Calculated properties

- trigonal YAlN2 (P3m1, No. 156), biaxially strained by -3% in the (0001) plane: HSE06@PBE calculated electronic band gap 2.87 eV
- trigonal NbVC2 (P3m1, No. 156), at the lattice parameters of NbSiC2: optB88-vdW near-Fermi-level density of states (DOS, window half-width ≈ 0.2 eV) 0.822 states/eV per atom, average Fermi velocity 3.232 10⁵ m/s